Calculated properties

RPBE run on Cu at the Σ3 (110) twist grain boundary in bcc Mo, one solute atom per 0.84 nm² (remark: the same calculation in r2SCAN missed its lab check) finished: segregation energy from a substitutional site in bulk Mo (negative if bound) (most stable site) = -0.25 eV